DFT results

[hybrid DFT (HSE06)] monoclinic Rb3RhCl5F in Cm: calculated band gap = 3.64 eV
[hybrid DFT (HSE06)] In2AlGaSe6 in P1: calculated band gap = 1.97 eV
[HSE12] Sc3Rh4Cu in R-3m, (10-10) surface, 3.8 Å film: calculated band gap = 0.00 eV
[DFT (PBEsol)] rhombohedral B4PAsSb2 in R3m: calculated band gap = 0.43 eV
[HISS] (100)-oriented orthorhombic Ag2S3 surface in Fdd2, 15.0 Å film: calculated band gap = 2.22 eV
[SCAN+rVV10] monoclinic Ba3CaLa2Nb2O12 in Pm: calculated band gap = 3.69 eV
[DFT (r2SCAN)] (010)-oriented monoclinic MgCu2SiSe3Te surface in Cm, 4.1 Å film: calculated band gap = 2.01 eV
[DFT (r2SCAN)] (100)-oriented tetragonal YSc4N5 surface in I4/m, 7.2 Å film: calculated band gap = 1.07 eV
[DFT (LDA)] tetragonal NiCu4Al5 in P4/mmm: calculated band gap = 0.00 eV
[hybrid DFT (HSE06)] NaO2Br in P21/c, (010) surface, 17.0 Å film: calculated band gap = 3.69 eV
[DD-PBE0] Ba5Ta2Nb2O15 in P3m1: calculated band gap = 4.56 eV
[HSE03] Ta2MoSi2 in P4/mbm, (100) surface, 13.1 Å film: calculated band gap = 0.00 eV
[HSE03] monoclinic AuAlS2 in P2/c: calculated band gap = 1.15 eV
[hybrid DFT (HSE06)] (001)-oriented monoclinic Pd2Au2AgCu2 surface in C2/m, 5.9 Å film: calculated band gap = 0.00 eV
[hybrid DFT (HSE06)] (11-20)-oriented rhombohedral MgSc2Pd4Sn surface in R-3m, 11.4 Å film: calculated band gap = 0.00 eV
[PBE0] triclinic Cu2InAlS3Te in P1: calculated band gap = 2.52 eV
[optB88-vdW] ceria (CeO2) in Fm-3m, (111) slab, 9.3 Å film: calculated band gap = 1.16 eV [measured: bulk CeO2 (Fm-3m): band gap = 3.2 eV (approximate value)]
[optB86b-vdW+U] monoclinic CsFeI2Br in C2/m (remark: doubtful: the gap is so narrow that the bands may be crossed or inverted): calculated band gap = 0.14 eV
[mBEEF] (10-10)-oriented hexagonal Y3FeAl3Sn2 surface in P-62m, 12.4 Å film: calculated band gap = 0.00 eV
[hybrid DFT (HSE06)] BaZn, thin film exposing the (110) face, about 11 Å thick: calculated band gap = 0.00 eV
[hybrid DFT (HSE06)] hexagonal Zr2Ta3Ir in P63/mmc: calculated band gap = 0.00 eV
[hybrid DFT (HSE06)] (100)-oriented tetragonal Cu3InSe4 surface in I-42m, 11.2 Å film: calculated band gap = 0.00 eV
[DFT (r2SCAN)] monoclinic Cu2ZrS3 in C2/m: calculated band gap = 0.71 eV
[hybrid DFT (HSE06)] (110)-oriented cubic NbWMo2 surface in F-43m, 4.5 Å film: calculated band gap = 0.00 eV